- MgZn₅O₆ (P-4m2): DFT-LDA (remark: doubtful: it includes the strain energy of another functional's geometry) ΔH_mix relative to MgO (Pm-3n) and ZnO (Pm-3n) -2.659 meV per atom